Relaxed structures from a DFT study of Cl substituting for Ir at the coincidence interface of IrAl(110) with Ta-terminated WC-type TaN(0001)

They can include metastable forms and reference structures, such as a clean host or a free molecule. Learned potentials proposed many of the starting structures, and made any amorphous part.

A slab (Al54ClIr53N48Ta64), relaxed in r2SCAN with the first 50 atoms held:
220
Lattice="8.9807 4.2335 0 -8.9807 8.4671 0 0 0 34.85" pbc="T T F"
N -1.95 5.707 13.745
N 2.542 7.819 13.743
N -0.244 8.087 13.735
N -3.048 8.346 13.741
N 0.279 0.396 13.771
N 4.77 2.49 13.796
N 1.943 2.751 13.801
N -0.867 3.027 13.798
N 6.431 4.882 13.774
N 3.621 5.139 13.768
N 0.834 5.423 13.755
N -4.744 5.977 13.754
N 5.324 7.54 13.77
N -5.87 8.606 13.757
N 1.433 10.465 13.773
N -1.383 10.711 13.787
Ta 7.754 3.913 15.245
Ta 4.907 4.146 15.25
Ta 2.093 4.402 15.232
Ta -0.686 4.708 15.226
Ta -3.432 4.993 15.222
Ta 3.816 6.78 15.239
Ta 1.089 7.094 15.209
Ta -1.684 7.385 15.189
Ta -4.498 7.653 15.209
Ta -7.346 7.911 15.234
Ta 2.78 9.493 15.228
Ta -0.026 9.739 15.248
Ta 3.264 1.744 15.273
Ta 0.398 1.987 15.285
Ta 6.559 6.486 15.271
Ta -2.857 9.975 15.262
Ir -1.328 6.019 17.545
Ir 1.797 1.844 17.639
Al -2.725 3.888 17.629
Al 6.279 3.965 17.634
Ir 1.757 6.003 17.62
Ir -4.348 6.069 17.555
Al 3.213 8.14 17.605
Al -5.789 8.193 17.612
Al -2.82 8.19 17.594
Al 0.174 8.168 17.595
Ir -4.238 10.334 17.624
Ir -1.291 10.347 17.609
Ir 1.663 10.329 17.58
Al 0.239 12.428 17.623
Ir -1.173 1.817 17.67
Al 0.322 3.906 17.663
Al 3.326 3.947 17.651
Ir 4.801 6.023 17.682
Cl 0.266 0.436 4.634
Ta 3.299 1.812 6.516
Ta 0.477 2.124 6.499
Ta -2.356 2.348 6.518
Ta 7.719 3.902 6.494
Ta 4.953 4.185 6.515
Ta 2.154 4.45 6.511
Ta -0.651 4.72 6.511
Ta -3.45 4.979 6.502
Ta 3.84 6.83 6.502
Ta 1.041 7.104 6.503
Ta -1.766 7.362 6.498
Ta -4.575 7.625 6.507
Ta -7.344 7.862 6.491
Ta 2.724 9.48 6.509
Ta -0.087 9.726 6.511
Ta -2.895 10.003 6.511
N 0.282 0.398 7.947
N 4.769 2.511 7.987
N 1.967 2.782 7.982
N -0.841 3.048 7.981
N 6.45 4.894 7.981
N 3.648 5.161 7.985
N 0.846 5.426 7.982
N -1.959 5.691 7.979
N -4.762 5.953 7.98
N 5.339 7.537 7.983
N 2.533 7.804 7.98
N -0.273 8.077 7.976
N -3.079 8.334 7.977
N -5.886 8.599 7.977
N 1.412 10.45 7.975
N -1.404 10.714 7.977
Ta 3.277 1.799 9.417
Ta 0.471 2.062 9.411
Ta -2.332 2.325 9.417
Ta 7.771 3.918 9.407
Ta 4.962 4.178 9.42
Ta 2.155 4.445 9.416
Ta -0.647 4.71 9.412
Ta -3.451 4.974 9.409
Ta 3.843 6.825 9.411
Ta 1.039 7.094 9.406
Ta -1.767 7.359 9.403
Ta -4.575 7.621 9.408
Ta -7.385 7.889 9.402
Ta 2.725 9.476 9.409
Ta -0.084 9.745 9.409
Ta -2.893 10.005 9.415
N 0.283 0.393 10.869
N 4.773 2.509 10.876
N 1.962 2.771 10.877
N -0.842 3.035 10.875
N 6.456 4.888 10.877
N 3.648 5.152 10.874
N 0.844 5.42 10.868
N -1.958 5.687 10.862
N -4.761 5.954 10.862
N 5.336 7.535 10.87
N 2.535 7.805 10.863
N -0.269 8.075 10.857
N -3.077 8.337 10.86
N -5.89 8.598 10.866
N 1.413 10.457 10.864
N -1.396 10.719 10.869
Ta 3.278 1.798 12.336
Ta 0.464 2.061 12.338
Ta -2.342 2.325 12.334
Ta 7.767 3.916 12.334
Ta 4.955 4.175 12.337
Ta 2.148 4.438 12.329
Ta -0.653 4.707 12.322
Ta -3.452 4.978 12.318
Ta 3.839 6.826 12.323
Ta 1.041 7.096 12.31
Ta -1.759 7.364 12.304
Ta -4.567 7.629 12.314
Ta -7.38 7.892 12.326
Ta 2.728 9.482 12.317
Ta -0.077 9.748 12.321
Ta -2.888 10.007 12.329
Al -5.767 6.04 19.701
Al -2.775 6.038 19.682
Al 0.228 6.042 19.685
Al 3.242 6.047 19.728
Ir -1.276 8.159 19.738
Ir 1.719 8.16 19.737
Ir 4.726 8.166 19.75
Al -2.746 10.281 19.75
Al 0.231 10.278 19.726
Al 0.268 1.814 19.78
Al 3.255 1.815 19.771
Ir -1.244 3.924 19.77
Ir 1.762 3.918 19.796
Ir 4.756 3.919 19.814
Ir 7.741 3.935 19.812
Al 6.252 6.048 19.765
Ir -7.239 8.174 19.788
Ir -4.259 8.169 19.76
Ir -4.252 6.046 21.847
Ir -1.26 6.046 21.839
Ir 1.738 6.049 21.848
Ir -1.249 1.816 21.886
Ir 1.75 1.81 21.891
Al -2.752 3.933 21.865
Al 0.247 3.933 21.88
Al 3.246 3.931 21.891
Al 6.238 3.927 21.895
Ir 4.735 6.051 21.857
Al -5.739 8.156 21.895
Al -2.758 8.155 21.881
Al 0.23 8.157 21.865
Al 3.231 8.162 21.855
Ir -4.24 10.269 21.888
Ir -1.253 10.27 21.868
Ir 1.74 10.273 21.853
Al 0.256 12.392 21.902
Al 0.243 1.809 24.004
Al 3.246 1.802 24.014
Ir -1.254 3.935 23.963
Ir 1.743 3.928 23.97
Ir 4.735 3.936 23.972
Ir 7.723 3.921 23.977
Al -5.737 6.047 23.992
Al -2.755 6.048 23.987
Al 0.245 6.048 23.979
Al 3.238 6.047 23.989
Al 6.227 6.048 24
Ir -7.234 8.156 23.988
Ir -4.246 8.156 23.99
Ir -1.258 8.157 23.973
Ir 1.745 8.164 23.954
Ir 4.734 8.155 23.952
Al -2.753 10.266 24.01
Al 0.245 10.273 23.985
Ir -1.259 1.812 26.043
Ir 1.738 1.801 26.043
Ir 1.746 6.045 26.033
Ir -1.249 6.053 26.029
Ir -1.249 10.264 26.041
Ir 1.739 10.285 26.036
Al -2.755 3.934 26.129
Al 0.243 3.929 26.131
Al 3.241 3.924 26.138
Al 6.217 3.922 26.141
Ir 4.733 6.045 26.06
Ir -4.245 6.083 26.055
Al 0.262 8.161 26.117
Al 3.252 8.166 26.127
Ir -4.246 10.232 26.07
Al 0.227 12.39 26.129
Al -5.676 8.157 26.304
Al -2.813 8.157 26.297
Ir -1.25 3.917 28.112
Ir 1.734 3.939 28.115
Ir 4.721 3.858 28.129
Ir 7.699 3.944 28.12
Ir -4.234 3.994 28.122
Ir 1.772 8.142 28.111
Ir -7.317 8.162 28.127
Ir -1.173 8.154 28.121
Al 3.163 1.796 28.271
Al 0.27 6.027 28.345
Al 3.267 6.042 28.341
Al 6.199 6.046 28.343
Al -5.808 6.058 28.263
Al -2.677 6.059 28.258
Al -2.68 10.259 28.27
Al 0.217 1.828 28.353
Al 0.246 10.275 28.365
